Ba2AgB2S6 (space group C2/m) / vdW-DF2 / density of states within about 0.4 eV of the Fermi energy: 0.164 states/eV per atom
In4Sn4SbP3 (space group No. 215) / r2SCAN+rVV10 (remark: doubtful) / density of states within about 0.4 eV of the Fermi energy: 0.367 states/eV per atom